{"formula": "Al₃Sc", "sg": "Pm3̄m", "case": "freestanding 1.18 nm (111) film, 5 atomic layers thick, top surface covered by an ordered nitrogen overlayer at 3.5 atoms nm⁻², T = 300 K, current ∥ [12̄1]", "xc": "RPBE on rescaled r²SCAN geometries", "remark": "not checked against measurements", "width-normalized ballistic conductance [G₀/nm]": 4.55, "ballistic conductance per unit area [×10¹⁵ S/m²]": 0.295, "ratio of ballistic conductance per cross-sectional area to that of the bulk": 0.531, "conductivity normalised by its bulk value at the same constant τ": 0.247, "ballistic conductance normalised by that of the bare film for the same transport direction": 0.865}
{"formula": "P21/c Hf₀.₅Zr₀.₅O₂ with 3.12% of the cations replaced by Be, charge-balanced by O vacancies at 1.56% site concentration", "case": "lattice-matched to the polar phase's (001) plane under -2% biaxial strain, own minimum-energy orientation, cation disorder from a single Zr₁₆Hf₁₅BeO₆₃ SQS", "xc": "r²SCAN+rVV10", "ECN(O)": 3.2, "average bond length of O [Å]": 2.085}
{"formula": "bare monoclinic HfO2(-111)", "case": "ordered monolayer of the thiol C11H24S (R-SH → RS* + H*, R = undecyl, H* on a surface anion), 2.29 molecules per nm², 1 per cell", "xc": "rev-vdW-DF2", "remark": "not checked against measurements", "energy of reaction per attached molecule starting from the unfunctionalised substrate and the gas (negative if downhill) [eV]": -2.39, "areal reaction energy ΔE/A (uncoated surface and gas as reference, ΔE < 0 favorable) [eV/nm²]": -5.5}
{"formula": "the gas-phase reaction MoO2Br2 + Si(CH3)(OSiH3)3 → MoO(OSi(OSiH3)3)(CH3)Br2", "case": "second reactant: a molecular model of a methyl; surface modeled: a low-k organosilicate", "xc": "transition-state theory with Eckart tunneling on r²SCAN-D4//ωB97X-D3(BJ) (ωB97X-V for some structures)", "remark": "not checked against measurements; another of the model's groups binds in the highest saddle, which may lie too low", "log₁₀ of the second-order rate constant (cm³ molecule⁻¹ s⁻¹) in the infinite-pressure limit at 100 °C": -35.6, "log₁₀ of the second-order rate constant (cm³ molecule⁻¹ s⁻¹) in the infinite-pressure limit at 200 °C": -31.7, "log₁₀ of the second-order rate constant (cm³ molecule⁻¹ s⁻¹) in the infinite-pressure limit at 300 °C": -29.1, "log₁₀ of the second-order rate constant (cm³ molecule⁻¹ s⁻¹) in the infinite-pressure limit at 400 °C": -27.3}
{"formula": "Ru(0001) with one fcc-bound H atom per top-layer Ru atom", "case": "O atom (in C2H5O; bonded to C, and to 3 Ru of the surface) of reacted MeCHO (turned into C2H5O (with H from the slab, on Ru)), adsorbed at an areal density of 0.99/nm²", "xc": "r²SCAN ΔSCF on r²SCAN+rVV10 geometries", "remark": "not checked against measurements; other products may be lower", "core-level O 1s binding-energy shift (relative to O bonded to C in gaseous MeCHO, after adding the adsorbate-free surface's work function) [eV]": -2.17, "initial-state part of the O 1s shift (relative to O bonded to C in gaseous MeCHO, after adding the adsorbate-free surface's work function) [eV]": 2.10, "final-state (screening) part of the O 1s shift (relative to O bonded to C in gaseous MeCHO, after adding the adsorbate-free surface's work function) [eV]": -4.27}
{"formula": "amorphous SiO₂ with 4.1×10¹⁴ OH/cm²", "case": "reaction [C4H9O3P]H* + Ru(EtCp)(dmpd) → [C4H9O3P]Ru(EtCp)* + Hdmpd (Ru(EtCp)(dmpd) = (2,4-dimethylpentadienyl)(ethylcyclopentadienyl)ruthenium) at a full inhibitor layer of butylphosphonic acid (bound by BuPO3H2 + OH* → PC4H10O3* + H2O; 3.4 per nm²), A = 1.45 nm², P = 10 Pa", "xc": "transition-state theory on optB88-vdW//r²SCAN+rVV10", "remark": "not checked against measurements; one patch of a glass that a learned potential made; the separated products may be too high; the slab has a lower form; with estimated vibrations", "E_a for desorption of the gaseous product (Arrhenius, 250 °C) [eV]": 1.69, "log10[k_des(product) (s⁻¹)] at 250 °C": -2.1}
{"formula": "CoSi₂(111) (bare, Si-Co-Si termination)", "case": "C atom (bonded to 3 H and N; one of 8 alike) of intact adsorbed Ti(NMe2)4, adsorbed at an areal density of 0.91/nm²", "xc": "r²SCAN on r²SCAN+rVV10 geometries", "Bader atomic charge q(C) in the electronic ground state [e]": 0.28, "Bader charge on core-ionised C, counting the hole's positive charge [e]": -0.81, "increase in the adsorbate's Bader electron population with the core hole (an overestimate of the charge transfer)": 0.54, "spread of the C 1s initial-state shifts across like atoms (highest minus lowest) [eV]": 0.21}
{"formula": "N-substituted O site in an a-Al₂O₃ stack with W(110) electrodes on both sides and 6.2 more O per square nanometre", "case": "d = 1.2 Å from the electrode's outermost plane, interface 1, 1 Al + 3 W coordination, 8.8×10¹³ cm^-2", "xc": "GGA-PBEsol", "remark": "one site in one model; not checked against measurements", "E_form (E_F = electrode Fermi level, μ referenced to molecular N₂ and O₂) [eV]": 1.86}
{"formula": "amorphous InGaZnO4", "case": "Ga atom (neighbours O at 1.77, 1.87, 1.89 and 1.89 Å; nearest metal Ga at 2.78 Å), defect-free, quenched sample 8", "xc": "HSE06 ΔSCF on r²SCAN geometries", "remark": "not checked against measurements; a learned potential made the glass", "core-electron binding energy shift ΔCEBE of Ga 2p from the Ga mean in the defect-free film [eV]": 0.27}
{"formula": "adlayer of NH₂ on the Si termination of C54-structured TiSi₂(111)", "case": "periodic surface cell of 1.36 square nanometres", "xc": "rev-vdW-DF2", "work function for an areal density of 0.7 adsorbates per nm² [eV]": 4.30, "average net Bader charge on each adsorbate at 0.7 nm^-2 [e]": -0.73}
{"formula": "amorphous Si3N4 with 4.3 NH2 and 4.3 NH per nm²", "case": "reaction Mo(MeCp)(CO)2(NO) → Mo(MeCp)(CO)(NO)* + CO (Mo(MeCp)(CO)2(NO) = dicarbonyl(methylcyclopentadienyl)(nitrosyl)molybdenum) at a full inhibitor layer of acetylacetone (enol) (bound by Hacac + NH2* → C5H7O2* + NH3; 3.4 per nm²), 1.16 nm² cell, gas at 10 Pa", "xc": "transition-state theory on rev-vdW-DF2//r²SCAN+rVV10", "remark": "not checked against measurements; from a constrained structure, not a true saddle; its edge-sharing tetrahedra may be unusually reactive; one patch of a glass that a learned potential made; the slab has a lower form; with estimated vibrations", "log10[k(250 °C)/s⁻¹] for the adsorbed precursor state reacting": -34.3}
{"formula": "aqueous SiF₃-OSiH₃ + NH₂O⁻ reaction (Si–O cleavage, SiO₂ cluster model)", "case": "associative pathway, 3 additional explicit waters, etchant concentration 1 mol/L", "xc": "ωB97M-V/SMD//B3LYP-D4", "remark": "this method missed its lab check; the change with temperature is unreliable", "ΔG‡ at 80 °C (maximum rise in G from the reactants or any prior minimum) [kJ/mol]": 57.7, "common logarithm of the transition-state theory (TST) rate per bond per second in 1 molar etchant at 80 °C": 4.3}
{"formula": "dissociative electron capture by gaseous TeF₂ to give TeF + F⁻", "xc": "ωB97M-V//ωB97X-D3(BJ)", "remark": "not checked against measurements", "0 K thermochemical threshold energy [eV]": 0.28}
{"formula": "O-vacancy defect near the interface of an amorphous SiO₂ film on amorphous InGaZnO₄ (model #2)", "case": "in the amorphous SiO₂, 0.5 Å away from interface 2", "xc": "TASK", "remark": "one site in one model; shallow levels aren't counted; includes a wider rearrangement of the stack", "lowest-formation-energy charge state with the Fermi level at the valence band edge of amorphous InGaZnO₄ [e]": 2, "stable charge state with the Fermi level at the conduction band minimum of a-InGaZnO₄ [e]": 0.00}
{"formula": "gaseous Si2Br6", "case": "name: hexabromodisilane", "xc": "binary-encounter-Bethe (BEB) theory on Hartree-Fock orbitals with an ωB97M-V threshold", "remark": "not checked against measurements", "electron collisional ionisation rate coefficient in a Maxwellian plasma with kT_e = 2 eV [m³/s]": 6.1e-16, "electron collisional ionisation rate coefficient in a Maxwellian plasma with kT_e = 3 eV [m³/s]": 5.7e-15, "electron collisional ionisation rate coefficient in a Maxwellian plasma with kT_e = 5 eV [m³/s]": 4e-14, "electron collisional ionisation rate coefficient in a Maxwellian plasma with kT_e = 10 eV [m³/s]": 2.1e-13}
{"formula": "a-In-Ga-O (cation ratio In:Ga = 1:5)", "case": "Ga atom (neighbours O at 1.88, 1.90, 1.98, 1.98 and 2.01 Å; nearest metal Ga at 2.88 Å; 4.74 Å from the defect) at an O vacancy holding one H (charge 0; as H on metal; the missing O was bonded to 3 Ga; nearest metals Ga at 1.9 Å, Ga at 1.9 Å, Ga at 2.0 Å, Ga at 3.1 Å and Ga at 3.6 Å)", "xc": "LAK on r²SCAN geometries", "remark": "a learned potential made the glass; this form is never the stable one in HSE06", "s-channel spin population in the atom's projector augmented-wave sphere [electrons]": 0.002, "on-site p spin magnetisation within the PAW radius [electrons]": 0.001, "local d spin magnetization in the PAW sphere [electrons]": 0.000}
{"formula": "gaseous Rh(acac)2", "case": "name: bis(acetylacetonato)rhodium", "xc": "ωB97M-V//ωB97X-D3(BJ)", "remark": "not checked against measurements", "first vertical ionization energy [eV]": 7.80, "VEA [eV]": 1.34, "adiabatic electron affinity [eV]": 1.44, "anion vertical electron detachment energy (VEDE) [eV]": 1.46}
{"formula": "free pair of neutral antimony and gold atoms", "case": "lowest-energy state found, with respect to the isolated atoms", "xc": "scalar-relativistic ωB97M-V", "remark": "not checked against measurements", "interatomic potential at 0.4 Å [eV]": 8692.1, "interatomic potential at 0.45 Å [eV]": 6062.8, "interatomic potential at 0.5 Å [eV]": 4380.5, "interatomic potential at 0.6 Å [eV]": 2455.4, "interatomic potential at 0.7 Å [eV]": 1419.7, "interatomic potential at 0.8 Å [eV]": 844.2}
{"formula": "Nb", "sg": "Im3̄m", "case": "under uniaxial tension along [100], all other stress components relaxed", "xc": "r²SCAN", "remark": "past the first instability in r2SCAN", "effective elastic modulus of the slowest sound wave at tensile strain ε = 7.5% [GPa]": -12.5, "effective elastic modulus of the slowest sound wave at tensile strain ε = 10% [GPa]": -24.6, "effective elastic modulus of the slowest sound wave at tensile strain ε = 17.5% [GPa]": -51.0}
{"formula": "Si₂N₂O", "case": "O PKA, sinoite-type, a > b > c, coordinated by 2 Si, 200-atom cell, T = 0 K, initial velocity along [0.31 -1 -0.4], 80° from a bond vector toward a neighbor, aimed to miss the N atom 4.1 Å ahead by 0.8 Å, one run at a recoil energy of 13.1 eV", "xc": "r²SCAN molecular dynamics", "E_kin of the PKA at 2.68 fs [eV]": 12.34, "E_kin of the PKA at 4.48 fs [eV]": 11.34, "E_kin of the PKA at 6.31 fs [eV]": 10.09, "E_kin of the PKA at 8.21 fs [eV]": 8.66, "E_kin of the PKA at 12.38 fs [eV]": 5.70, "E_kin of the PKA at 18.82 fs [eV]": 2.70}
{"formula": "bare W(110) surface", "case": "reaction AlMe3 → C3H8Al* + H* (by C-H scission; AlMe3 = trimethylaluminium) at a full inhibitor layer of acetic acid (bound by AcOH → C2H3O2* + ½ H2; 7.4 per nm²), A = 1.48 nm², P = 10 Pa", "xc": "transition-state theory on r²SCAN+rVV10", "remark": "not checked against measurements; the inhibitors move aside, over an unknown barrier; with estimated vibrations", "lg(A/s⁻¹) for the forward reaction of the adsorbed reactant, T = 250 °C": 13.1, "log10[k(250 °C)/s⁻¹] for the adsorbed precursor state reacting": -21.6}
{"formula": "amorphous phase of In-Ga-Zn-O with 1:3:6 cation stoichiometry", "case": "O atom (of a hydroxyl; neighbours Zn at 1.96 Å (which has 4 O), Zn at 1.96 Å (5 O); H at 0.974 Å; 0.97 Å from the defect) at interstitial H (charge -1; as a hydroxyl; nearest metals Zn at 2.4 Å, Zn at 2.4 Å, Zn at 2.6 Å, Zn at 2.7 Å and In at 2.7 Å)", "xc": "HSE06 on r²SCAN geometries", "remark": "such values missed their lab check; a learned potential made the glass; it may ionize in a larger cell; metals trap two of the electrons, and in HSE06 such forms are almost never as stable as charge +1", "nuclear quadrupole coupling constant C_Q of ¹⁷O [MHz]": -5.67, "η (EFG)": 0.76}
{"formula": "CH₃CO adsorbed on Ir(111) already carrying 7.8 CO adsorbates per square nanometre", "case": "periodic surface cell of 1.03 square nanometres", "xc": "r²SCAN+rVV10//rev-vdW-DF2", "remark": "the same calculation in rev-vdW-DF2 missed its lab check on clean surfaces; the layer rearranges into a higher form than its reference, and a lower one may exist", "formation energy relative to CH₄(g), H₂O(g) and H₂(g) [eV]": 1.77, "coverage-induced change in adsorption energy from the clean surface (positive if weaker) [eV]": 0.40}
{"formula": "CsCl-type RuAl", "case": "point defect Ta_Ru", "xc": "GGA-PBEsol", "remark": "not checked against measurements", "relaxation volume ΔV_rel [Å³]": 6.9, "strain derivative of the formation energy under tensile biaxial strain in the (001) plane [meV/%]": -99, "∂E_form/∂ε for [100] uniaxial loading with free lateral relaxation, tensile strain positive [meV/%]": -34}
{"formula": "gas-phase reaction HfCl4 + cyclo[CH2SiH2CH2SiH2] → Hf(CH2SiH2CH2SiH2Cl)Cl3", "case": "second reactant: a molecular model of a carbosilane ring of two Si; surface modeled: a low-k organosilicate", "xc": "ωB97M-V//ωB97X-D3(BJ)", "remark": "not checked against measurements; the new group bends back onto the metal, which a surface may not allow; the bond is only partly broken in the product", "enthalpy of reaction at 298 K [kJ/mol]": -25.0, "Δ_rG(100 °C, 1 bar) [kJ/mol]": 33.8, "Δ_rG(200 °C, 1 bar) [kJ/mol]": 50.0, "Δ_rG(300 °C, 1 bar) [kJ/mol]": 66.0, "Δ_rG(400 °C, 1 bar) [kJ/mol]": 81.9}
{"formula": "wet-chemical Si-Si bond oxidation by aqueous peracetic acid in a Si(SiH₃)F₂-SiH₃ cluster representing silicon", "case": "3 more waters included explicitly, 1 mol dm⁻³ etchant, oxidation proceeds stepwise", "xc": "ωB97M-V/C-PCM//B3LYP-D4", "remark": "this method missed its lab check", "ΔG of the reactant complex vs. separated reactants (25 °C) [kJ/mol]": 27.8, "first transition-state free energy with respect to infinitely separated reactants (silicon–oxygen bond formation and hydrogen transfer, 25 °C) [kJ/mol]": 44.8, "ΔG of the adduct intermediate with respect to the separate reactants at 25 °C [kJ/mol]": 45.1, "Gibbs free energy of TS2 (Si–O bond formation, Si–Si and O–O bond cleavage) relative to the separated reactants at 25 °C [kJ/mol]": 72.2, "ΔG of the product complex vs. separated reactants (25 °C) [kJ/mol]": -529.6}
{"formula": "amorphous phase of In-Ga-Zn-O with 10:1:1 cation stoichiometry", "case": "O atom (bonded to 3 In; 3.08 Å from the defect) at an O vacancy holding two H (charge +2; as one H on metal and a hydroxyl; the missing O was bonded to 3 In and 1 Zn; nearest metals In at 1.9 Å, In at 2.3 Å, Zn at 2.6 Å, In at 2.8 Å and In at 3.4 Å)", "xc": "LAK on r²SCAN geometries", "remark": "such values missed their lab check; a learned potential made the glass", "nuclear quadrupole coupling constant C_Q of ¹⁷O [MHz]": 4.17}
{"formula": "bixbyite In2O3", "sg": "Ia-3", "case": "Se on O's site", "xc": "DD-RSH-CAM", "remark": "the host's gap may be too wide", "trap level E_t − E_v (2+/4+) [eV]": 1.93, "trap depth E_c − E_t (2+/4+) [eV]": 1.75, "trap level E_t − E_v (0/2+) [eV]": 2.50, "trap depth E_c − E_t (0/2+) [eV]": 1.18}
{"formula": "α-GeSe", "sg": "Pnma", "case": "point defect As_Se, Δμ_i = 0 for all elements, relative to the elemental phases", "xc": "rev-vdW-DF2 with HSE06 band edges", "remark": "not checked against measurements", "formation energy for E_F in the middle of the band gap [eV]": 0.89, "stable charge state q at midgap E_F [e]": -1}
{"formula": "fluorine-passivated wurtzite ZnO(101̄0) with 11.9 fluorine atoms per nm²", "case": "ligand transfer F* + AlCl3 → Cl* + AlFCl2, which hands Cl to a top Zn atom (originally bonded to 4 F and 1 O), in-plane supercell area: 1.34 nm2", "xc": "r²SCAN+rVV10", "remark": "not checked against measurements; other bonds change too; the surface is metastable, as it has a lower form", "ΔE_rxn (separated reactants → separated products) [eV]": -0.77, "ΔE_rxn (separated reactants → adsorbed products, before desorption) [eV]": -3.54, "energy to desorb the gaseous product [eV]": 2.77}
{"formula": "cubic Y₂O₃", "case": "point defect N_O, charge +2, spin 1/2, about C1 symmetry, nucleus: O with 4 Y at 2.19 to 2.35 Å, 4.61 Å from the atom with the most spin", "xc": "r²SCAN on HSE06 geometries", "C_Q(¹⁷O) [MHz]": -0.96, "net unpaired spin inside the atomic Voronoi polyhedron [electrons]": 0.009}
{"formula": "layered hexagonal (held flat) Ga0.75Sc0.25N with In on 12.5% of the cation sites", "case": "stress-free, one quasi-random Ga30Sc12In6N48 cell", "xc": "LDA", "remark": "the same calculation in HSE06 missed its lab check", "calculated band gap (counting any defect levels) [eV]": 1.5}